DFT results

| compound | space group | case | functional | remark | Seebeck coefficient at 900 K (doping 1e+18 per cm³) [μV/K] | Seebeck coefficient at 900 K (doping 1e+19 per cm³) [μV/K] | Seebeck coefficient at 900 K (doping 1e+20 per cm³) [μV/K] | Seebeck coefficient at 900 K (doping 1e+21 per cm³) [μV/K] |
|---|---|---|---|---|---|---|---|---|
| Sr3Ge2N2 | P21/m | electrons | r2SCAN with spin–orbit coupling | The undoped crystal's own electrons and holes change the coefficient by 10 μV/K or more up to 10²¹ per cm³ at 300 K, up to 10²¹ at 600 K and up to 10²¹ at 900 K, and the second set's often at heavier doping and lower temperature too. Those values hang on the overlap, and on giving electrons and holes the same relaxation time. r2SCAN can close a real gap. HSE06 gives these bands no gap | -11 | -11 | -11 | -6 |